We ran transition-state theory on ωB97M-V//r2SCAN+rVV10 on the reaction O-H* + GaMe3 → O-GaMe2* + CH4 (GaMe3 = trimethylgallium) at a full inhibitor layer of (dimethylamino)trimethylsilane (bound by SiMe3(NMe2) + H* → SiC3H9* + C2H7N; 2.5 per nm²) on amorphous HfO2 with 6.7 OH/nm² (1.19 nm² cell, gas at 10 Pa) (remark: not checked against measurements; one patch of a glass that a learned potential made; with estimated vibrations) and found that its base-10 logarithm of the per-site net rate in s⁻¹ at 150 °C, assuming no competing reactions is -1.9, its base-10 logarithm of the per-site net rate in s⁻¹ at 250 °C, assuming no competing reactions is -2.2 and its base-10 logarithm of the per-site net rate in s⁻¹ at 350 °C, assuming no competing reactions is -2.4.
We ran optB88-vdW//r2SCAN+rVV10 on an inhibitor layer of 1-hexene (bound by BuCHCH2 → C6H11* + ½ H2) on bare TiN(100) slab (1.78 nm² cell) (remark: r2SCAN+rVV10 missed its lab check on layers' densities and losses; its electronic state is in doubt; the full layer is unfavourable at 200 °C and 100 Pa; this layer may not form) and found that its θ_sat, until sites run out or further molecules gain over 0.5 eV less than the first is 3.4 molecules per nm².
We ran rev-vdW-DF2//r2SCAN+rVV10 on the reaction HfCp(OMe)3 → C8H13HfO3* + H* (by C-H scission; HfCp(OMe)3 = (cyclopentadienyl)trimethoxohafnium) at a full inhibitor layer of butanethiol (bound by BuSH → C4H9S* + ½ H2; 6.1 per nm²) on W(110) (clean surface) (1.48 nm² cell) (remark: not checked against measurements; from a constrained structure, not a true saddle; the inhibitors move aside, over an unknown barrier) and found that its transition-state energy relative to the separated reactants is 5.69 eV, its energy barrier with respect to the adsorbed state is 6.07 eV and its change in transition-state energy due to the inhibitor (inhibited − uninhibited, most favorable site on each) is 8.36 eV.
We ran optB88-vdW//r2SCAN+rVV10 on the reaction O-H* + HfCp(NMe2)3 → O-Hf(C5H5)(NMe2)2* + HNMe2 (HfCp(NMe2)3 = (cyclopentadienyl)tris(dimethylamido)hafnium) at a full inhibitor layer of (dimethylamino)dimethyl(octyl)silane (bound by SiMe2(nOct)(NMe2) + H* → SiC10H23* + C2H7N; 2.8 per nm²) on amorphous SiO2 with 4.1 OH/nm² (1.45 nm² cell) (remark: not checked against measurements; from a constrained structure, not a true saddle; one patch of a glass that a learned potential made; the slab has a lower form) and found that its transition-state energy relative to the separated reactants is 3.50 eV, its energy barrier with respect to the adsorbed state is 4.94 eV and its change in transition-state energy due to the inhibitor (inhibited − uninhibited, most favorable site on each) is 5.40 eV.
We ran rev-vdW-DF2//r2SCAN+rVV10 on the reaction HfCp(NMe2)3 → Hf(C5H5)(NMe2)2* + NMe2* (HfCp(NMe2)3 = (cyclopentadienyl)tris(dimethylamido)hafnium) on Ru(0001) with a (2×2) overlayer of 0.25 ML O in hcp hollow sites (1.01 nm² cell) (remark: r2SCAN+rVV10 missed its lab check on barriers; crowded by its periodic images) and found that its transition-state energy relative to the separated reactants is -1.62 eV.